DFT results

Task: estimate the r2SCAN on rescaled RPBE geometries result for the bound vacancy–bromine pair in Ni (Fm-3m) (ferromagnetic, equilibrium vacancy concentration, HBr and H2 at 1 bar each, assuming no compound formation) (remark: not checked against measurements; this functional tends to overestimate metals' moments).
Answer: common logarithm of the equilibrium Br-to-host atom ratio in solid solution at 100 °C -49.4, common logarithm of the equilibrium Br-to-host atom ratio in solid solution at 400 °C -29.3 and common logarithm of the equilibrium Br-to-host atom ratio in solid solution at 800 °C -19.8